Calculated properties

Crystal & Space group & Functional & Cell volume per atom [Å3/atom] \\
\hline
Mn3Te4 & Fd-3m & r²SCAN & 28.4 \\
LaMnF6 & P21/m & r²SCAN+U & 13.5 \\